How well do first-principles methods describe La3CuSnS7 (P63)?

### Lattice constant c
| source | value | notes |
|---|---|---|
| HSE | 6.086 Å | calculated |
| r²SCAN | 6.134 Å | calculated |
| expt. | 6.027 Å | hexagonal |
| expt. | 6.01 Å | hexagonal |

### Lattice constant a
| source | value | notes |
|---|---|---|
| r²SCAN | 10.34 Å | calculated |
| HSE | 10.34 Å | calculated |
| expt. | 10.27 Å | hexagonal |
| expt. | 10.317 Å | hexagonal |

### Density
| source | value | notes |
|---|---|---|
| r²SCAN | 4.82 g/cm³ | calculated |
| HSE | 4.857 g/cm³ | calculated |
| r²SCANh | 4.83 g/cm³ | calculated |
| expt. | 4.922 g/cm³ | hexagonal, calculated from X-ray cell |